{"compound": "F-43m CuBr(100) on P-4m2 AlInP2(001) [zincblende (100)], fit 4", "method": "r²SCAN+rVV10", "remark": "this method missed its lab check", "CBO (CuBr relative to AlInP2) [eV]": -0.03}
{"compound": "R-3m ScAlCO(01-12) on I-43d Bi4Si3O12(100)", "method": "r²SCAN+rVV10 with HSE06 band edges", "remark": "this method missed its lab check", "CBO (ScAlCO relative to Bi4Si3O12) [eV]": -0.95}
{"compound": "cubic La2Hf2O7(110)/cubic PbS(110) heterostructure", "method": "r²SCAN+rVV10 with HSE06 band edges", "remark": "this method missed its lab check", "CBO (La2Hf2O7 relative to PbS) [eV]": 3.49}
{"compound": "trigonal Si3N4(10-10)/rhombohedral GeSb2Te4(0001) heterostructure", "method": "r²SCAN+rVV10 with HSE06 band edges", "remark": "this method missed its lab check", "CBO (Si3N4 relative to GeSb2Te4) [eV]": 3.99}
{"compound": "tetragonal InGaP2(001) [zincblende (100)]/tetragonal Pb2ZrTiO6(110) [perovskite (100)] heterostructure", "method": "r²SCAN+rVV10 with HSE06 band edges", "CBO (InGaP2 relative to Pb2ZrTiO6) [eV]": 0.00}
{"compound": "trigonal SrGeTeO6(11-22)/rhombohedral GeSb2Te4(0001) heterostructure", "method": "r²SCAN+rVV10 with HSE06 band edges", "remark": "this method missed its lab check", "CBO (SrGeTeO6 relative to GeSb2Te4) [eV]": 2.00}
{"compound": "rhombohedral Bi2GeTe4(0001)/cubic ZrO2(111) heterostructure", "method": "r²SCAN+rVV10 with HSE06 band edges", "remark": "this method missed its lab check", "CBO (Bi2GeTe4 relative to ZrO2) [eV]": -1.90}
{"compound": "cubic PbSe(100)/tetragonal BaAl2Te4(100) heterostructure", "method": "r²SCAN+rVV10 with HSE06 band edges", "remark": "this method missed its lab check", "CBO (PbSe relative to BaAl2Te4) [eV]": -0.67}